{"compound": "NaBrF2", "space_group": "P6_3/mmc, no. 194", "method": "LDA", "remark": "doubtful", "static dielectric constant": 5.7}
{"compound": "cubic dimagnesium silicide", "system": "+1% isotropic strain within the (111) plane", "method": "r2SCAN", "lowest optical phonon at the zone centre (negative if imaginary) [cm⁻¹]": 259.8}
{"compound": "LuY2N3", "space_group": "Imm2, no. 44", "method": "SevenNet-0+D3(BJ) (machine-learned potential)", "formation energy [eV per atom]": -1.68}
{"compound": "ZrPt2Cu", "space_group": "I4/mmm, no. 139", "method": "r2SCAN", "resistivity from phonons at 300 K (in the basal plane) [μΩ cm]": 14.53, "resistivity from phonons at 300 K (along c) [μΩ cm]": 7.274, "electron-phonon coupling constant λ": 0.204, "electrons' mean free path at 300 K [nm]": 13.11}